DFT results

Within r2SCAN with spin–orbit coupling, valence-band holes in Y<sub>2</sub>GeO<sub>4</sub>(CO<sub>3</sub>) (P-1) (remark: The holes are so heavy that they may hop rather than move in bands, which the calculation assumes) is found to have a highest power factor over relaxation time (300 K) of 7.3 ×10¹⁰ W/(m K² s), a highest power factor over relaxation time (600 K) of 5.9 ×10¹⁰ W/(m K² s) and a highest power factor over relaxation time (900 K) of 4.9 ×10¹⁰ W/(m K² s).
Within r2SCAN with spin–orbit coupling, electron carriers in Y<sub>3</sub>Cu<sub>3</sub>Sb<sub>4</sub> (I-43d) (remark: The undoped crystal's own electrons and holes change the coefficient by 10 μV/K or more up to 10¹⁹ per cm³ at 600 K and up to 10¹⁹ at 900 K, and the second set's often at heavier doping and lower temperature too. Those values hang on the gap, and on giving electrons and holes the same relaxation time. r2SCAN usually makes a gap too narrow. HSE06 gives these bands a gap of 0.51 eV) is found to have a highest power factor over relaxation time (300 K) of 4.0 ×10¹⁰ W/(m K² s), a highest power factor over relaxation time (600 K) of 11 ×10¹⁰ W/(m K² s) and a highest power factor over relaxation time (900 K) of 20 ×10¹⁰ W/(m K² s).
Valence-band holes in AlRhF<sub>6</sub> (R-3) was studied in r2SCAN with spin–orbit coupling (remark: The holes are so heavy that they may hop rather than move in bands, which the calculation assumes), where its highest power factor over relaxation time (300 K) equals 7.0 ×10¹⁰ W/(m K² s), its highest power factor over relaxation time (600 K) equals 4.8 ×10¹⁰ W/(m K² s) and its highest power factor over relaxation time (900 K) equals 4.0 ×10¹⁰ W/(m K² s).
Within HSE06 with spin–orbit coupling, holes in LiYCu2P2 (P-3m1) is found to have a highest power factor over relaxation time (300 K) of 5.5 ×10¹⁰ W/(m K² s), a highest power factor over relaxation time (600 K) of 20 ×10¹⁰ W/(m K² s) and a highest power factor over relaxation time (900 K) of 38 ×10¹⁰ W/(m K² s).
Within HSE06 with spin–orbit coupling, valence-band holes in RbAg<sub>3</sub>S<sub>2</sub> (C2/m) is found to have a highest power factor over relaxation time (300 K) of 11 ×10¹⁰ W/(m K² s), a highest power factor over relaxation time (600 K) of 22 ×10¹⁰ W/(m K² s) and a highest power factor over relaxation time (900 K) of 34 ×10¹⁰ W/(m K² s).
Within r2SCAN with spin–orbit coupling, valence-band holes in Zn<sub>2</sub>SiO<sub>5</sub> (Imm2) (remark: The holes are so heavy that they may hop rather than move in bands, which the calculation assumes) is found to have a highest power factor over relaxation time (300 K) of 9.1 ×10¹⁰ W/(m K² s), a highest power factor over relaxation time (600 K) of 7.0 ×10¹⁰ W/(m K² s) and a highest power factor over relaxation time (900 K) of 5.2 ×10¹⁰ W/(m K² s).
Within r2SCAN with spin–orbit coupling, valence-band holes in LaAg<sub>3</sub>Se<sub>3</sub> (R-3) is found to have a highest power factor over relaxation time (with a coefficient of at least 100 microvolt per K, 300 K) of 7.2 ×10¹⁰ W/(m K² s).
Within r2SCAN with spin–orbit coupling, valence-band holes in calcium dioxide (CaO<sub>2</sub>) (I4/mmm) is found to have a highest power factor over relaxation time (300 K) of 28 ×10¹⁰ W/(m K² s), a highest power factor over relaxation time (600 K) of 57 ×10¹⁰ W/(m K² s) and a highest power factor over relaxation time (900 K) of 78 ×10¹⁰ W/(m K² s).
Within r2SCAN with spin–orbit coupling, electron carriers in CuMgVO<sub>4</sub> (Cmcm) (remark: The undoped crystal's own electrons and holes change the coefficient by 10 μV/K or more up to 10¹⁸ per cm³ at 900 K, and the second set's often at heavier doping and lower temperature too. Those values hang on the gap, and on giving electrons and holes the same relaxation time. r2SCAN usually makes a gap too narrow. HSE06 gives these bands a gap of 2.62 eV; The electrons are so heavy that they may hop rather than move in bands, which the calculation assumes) is found to have a highest power factor over relaxation time (300 K) of 12 ×10¹⁰ W/(m K² s), a highest power factor over relaxation time (600 K) of 21 ×10¹⁰ W/(m K² s) and a highest power factor over relaxation time (900 K) of 23 ×10¹⁰ W/(m K² s).
Electron carriers in Y<sub>2</sub>ScAlO<sub>6</sub> (P2<sub>1</sub>/c) was studied in HSE06 with spin–orbit coupling, where its highest power factor over relaxation time (300 K) equals 4.9 ×10¹⁰ W/(m K² s), its highest power factor over relaxation time (600 K) equals 12 ×10¹⁰ W/(m K² s) and its highest power factor over relaxation time (900 K) equals 17 ×10¹⁰ W/(m K² s).
Within HSE06 with spin–orbit coupling, electron carriers in K<sub>2</sub>GeAs<sub>2</sub> (Ibam) is found to have a highest power factor over relaxation time (300 K) of 11 ×10¹⁰ W/(m K² s), a highest power factor over relaxation time (600 K) of 32 ×10¹⁰ W/(m K² s) and a highest power factor over relaxation time (900 K) of 50 ×10¹⁰ W/(m K² s).
Within r2SCAN with spin–orbit coupling, valence-band holes in RbTbS<sub>2</sub> (R-3m) is found to have a highest power factor over relaxation time (300 K) of 7.7 ×10¹⁰ W/(m K² s), a highest power factor over relaxation time (600 K) of 20 ×10¹⁰ W/(m K² s) and a highest power factor over relaxation time (900 K) of 39 ×10¹⁰ W/(m K² s).
Within HSE06 with spin–orbit coupling, holes in ScWN3 (P21/m) is found to have a highest power factor over relaxation time (300 K) of 14 ×10¹⁰ W/(m K² s), a highest power factor over relaxation time (600 K) of 31 ×10¹⁰ W/(m K² s) and a highest power factor over relaxation time (900 K) of 46 ×10¹⁰ W/(m K² s).
Within r2SCAN with spin–orbit coupling, electron carriers in Ga<sub>4</sub>AsP<sub>3</sub> (P-43m) is found to have a highest power factor over relaxation time (with a coefficient of at least 100 microvolt per K, 300 K) of 2.3 ×10¹⁰ W/(m K² s).
Valence-band holes in Ag<sub>2</sub>HgSiTe<sub>4</sub> (I-42m) was studied in r2SCAN with spin–orbit coupling (remark: The undoped crystal's own electrons and holes change the coefficient by 10 μV/K or more up to 10¹⁸ per cm³ at 300 K, up to 10¹⁹ at 600 K and up to 10²⁰ at 900 K, and the second set's often at heavier doping and lower temperature too. Those values, of which some even have their sign reversed, hang on the gap, and on giving electrons and holes the same relaxation time. r2SCAN usually makes a gap too narrow. HSE06 gives these bands a gap of 0.48 eV), where its highest power factor over relaxation time (300 K) equals 9.0 ×10¹⁰ W/(m K² s), its highest power factor over relaxation time (600 K) equals 27 ×10¹⁰ W/(m K² s) and its highest power factor over relaxation time (900 K) equals 43 ×10¹⁰ W/(m K² s).
Within r2SCAN with spin–orbit coupling, valence-band holes in CuCdAlTe<sub>3</sub> (Cm) (remark: The undoped crystal's own electrons and holes change the coefficient by 10 μV/K or more up to 10¹⁸ per cm³ at 900 K, and the second set's often at heavier doping and lower temperature too. Those values hang on the gap, and on giving electrons and holes the same relaxation time. r2SCAN usually makes a gap too narrow. HSE06 gives these bands a gap of 1.36 eV) is found to have a highest power factor over relaxation time (with a coefficient of at least 100 microvolt per K, 300 K) of 6.6 ×10¹⁰ W/(m K² s).
Within r2SCAN with spin–orbit coupling, valence-band holes in ZnAl<sub>2</sub>Se<sub>2</sub>S<sub>2</sub> (C2) is found to have a highest power factor over relaxation time (300 K) of 22 ×10¹⁰ W/(m K² s), a highest power factor over relaxation time (600 K) of 39 ×10¹⁰ W/(m K² s) and a highest power factor over relaxation time (900 K) of 48 ×10¹⁰ W/(m K² s).
Within r2SCAN with spin–orbit coupling, valence-band holes in magnesium scandium selenide spinel is found to have a highest power factor over relaxation time (300 K) of 6.5 ×10¹⁰ W/(m K² s), a highest power factor over relaxation time (600 K) of 17 ×10¹⁰ W/(m K² s) and a highest power factor over relaxation time (900 K) of 30 ×10¹⁰ W/(m K² s).
Within r2SCAN with spin–orbit coupling, electron carriers in swedenborgite (NaBe<sub>4</sub>SbO<sub>7</sub>) is found to have a highest power factor over relaxation time (with a coefficient of at least 100 microvolt per K, 300 K) of 6.5 ×10¹⁰ W/(m K² s).
Within r2SCAN with spin–orbit coupling, electron carriers in Ca<sub>4</sub>N<sub>2</sub>S (Cmcm) is found to have a highest power factor over relaxation time (300 K) of 2.7 ×10¹⁰ W/(m K² s), a highest power factor over relaxation time (600 K) of 8.5 ×10¹⁰ W/(m K² s) and a highest power factor over relaxation time (900 K) of 15 ×10¹⁰ W/(m K² s).
Within HSE06 with spin–orbit coupling, holes in Mg3WO6 (P21/c) is found to have a highest power factor over relaxation time (300 K) of 14 ×10¹⁰ W/(m K² s), a highest power factor over relaxation time (600 K) of 26 ×10¹⁰ W/(m K² s) and a highest power factor over relaxation time (900 K) of 30 ×10¹⁰ W/(m K² s).
Within r2SCAN with spin–orbit coupling, valence-band holes in Hg<sub>4</sub>TeSe<sub>2</sub>S (I-42m) (remark: The undoped crystal's own electrons and holes change the coefficient by 10 μV/K or more up to 10¹⁹ per cm³ at 300 K, up to 10²⁰ at 600 K and up to 10²⁰ at 900 K, and the second set's often at heavier doping and lower temperature too. Those values, of which some even have their sign reversed, hang on the gap, and on giving electrons and holes the same relaxation time. r2SCAN usually makes a gap too narrow. HSE06 gives these bands a gap of 0.03 eV) is found to have a highest power factor over relaxation time (with a coefficient of at least 100 microvolt per K, 300 K) of 5.4 ×10¹⁰ W/(m K² s) and a highest power factor over relaxation time (with a coefficient of at least 100 microvolt per K, 600 K) of 24 ×10¹⁰ W/(m K² s).
Within HSE06 with spin–orbit coupling, electron carriers in NH<sub>4</sub>BAsO<sub>4</sub>F (Cc) is found to have a highest power factor over relaxation time (300 K) of 3.3 ×10¹⁰ W/(m K² s), a highest power factor over relaxation time (600 K) of 9.0 ×10¹⁰ W/(m K² s) and a highest power factor over relaxation time (900 K) of 15 ×10¹⁰ W/(m K² s).
Within r2SCAN with spin–orbit coupling, valence-band holes in ZnIn<sub>2</sub>GeN<sub>4</sub> (I-42m) (remark: The undoped crystal's own electrons and holes change the coefficient by 10 μV/K or more up to 10¹⁹ per cm³ at 900 K, and the second set's often at heavier doping and lower temperature too. Those values hang on the gap, and on giving electrons and holes the same relaxation time. r2SCAN usually makes a gap too narrow. HSE06 gives these bands a gap of 1.54 eV) is found to have a highest power factor over relaxation time (300 K) of 27 ×10¹⁰ W/(m K² s), a highest power factor over relaxation time (600 K) of 65 ×10¹⁰ W/(m K² s) and a highest power factor over relaxation time (900 K) of 90 ×10¹⁰ W/(m K² s).
Within r2SCAN with spin–orbit coupling, valence-band holes in tetragonal caesium azide (remark: The holes are so heavy that they may hop rather than move in bands, which the calculation assumes) is found to have a highest power factor over relaxation time (300 K) of 22 ×10¹⁰ W/(m K² s), a highest power factor over relaxation time (600 K) of 25 ×10¹⁰ W/(m K² s) and a highest power factor over relaxation time (900 K) of 23 ×10¹⁰ W/(m K² s).
Within r2SCAN with spin–orbit coupling, valence-band holes in boric oxide-I (remark: The holes are so heavy that they may hop rather than move in bands, which the calculation assumes) is found to have a highest power factor over relaxation time (300 K) of 15 ×10¹⁰ W/(m K² s), a highest power factor over relaxation time (600 K) of 18 ×10¹⁰ W/(m K² s) and a highest power factor over relaxation time (900 K) of 20 ×10¹⁰ W/(m K² s).
Within HSE06 with spin–orbit coupling, electron carriers in Ba<sub>3</sub>Nb<sub>2</sub>O<sub>2</sub>(PO<sub>4</sub>)<sub>4</sub> (P-1) (remark: The electrons are so heavy that they may hop rather than move in bands, which the calculation assumes) is found to have a highest power factor over relaxation time (300 K) of 5.8 ×10¹⁰ W/(m K² s), a highest power factor over relaxation time (600 K) of 4.4 ×10¹⁰ W/(m K² s) and a highest power factor over relaxation time (900 K) of 3.3 ×10¹⁰ W/(m K² s).
Within HSE06 with spin–orbit coupling, electron carriers in HfTi<sub>2</sub>Ni<sub>4</sub>Sb<sub>4</sub> (I-42m) is found to have a highest power factor over relaxation time (300 K) of 10 ×10¹⁰ W/(m K² s), a highest power factor over relaxation time (600 K) of 32 ×10¹⁰ W/(m K² s) and a highest power factor over relaxation time (900 K) of 56 ×10¹⁰ W/(m K² s).
Within HSE06 with spin–orbit coupling, valence-band holes in MgSi<sub>2</sub>B<sub>12</sub> (Pnma) is found to have a highest power factor over relaxation time (300 K) of 12 ×10¹⁰ W/(m K² s), a highest power factor over relaxation time (600 K) of 24 ×10¹⁰ W/(m K² s) and a highest power factor over relaxation time (900 K) of 35 ×10¹⁰ W/(m K² s).
Electrons in tetragonal Ru2Si3 (P-4c2) was studied in HSE06 with spin–orbit coupling, where its highest power factor over relaxation time (300 K) equals 8.8 ×10¹⁰ W/(m K² s), its highest power factor over relaxation time (600 K) equals 23 ×10¹⁰ W/(m K² s) and its highest power factor over relaxation time (900 K) equals 36 ×10¹⁰ W/(m K² s).
Valence-band holes in DyMgIn (P-62m) was studied in r2SCAN with spin–orbit coupling (remark: The undoped crystal's own electrons and holes change the coefficient by 10 μV/K or more up to 10²⁰ per cm³ at 300 K, up to 10²¹ at 600 K and up to 10²¹ at 900 K, and the second set's often at heavier doping and lower temperature too. Those values, of which some even have their sign reversed, hang on the overlap, and on giving electrons and holes the same relaxation time. r2SCAN can close a real gap. In the DFT code and without spin-orbit coupling, HSE06 gives these bands no gap), where its highest power factor over relaxation time (300 K) equals 2.8 ×10¹⁰ W/(m K² s), its highest power factor over relaxation time (600 K) equals 5.9 ×10¹⁰ W/(m K² s) and its highest power factor over relaxation time (900 K) equals 6.8 ×10¹⁰ W/(m K² s).
Electron carriers in KLa<sub>2</sub>NbO<sub>6</sub> (C2/m) was studied in HSE06 with spin–orbit coupling, where its highest power factor over relaxation time (300 K) equals 7.6 ×10¹⁰ W/(m K² s), its highest power factor over relaxation time (600 K) equals 13 ×10¹⁰ W/(m K² s) and its highest power factor over relaxation time (900 K) equals 16 ×10¹⁰ W/(m K² s).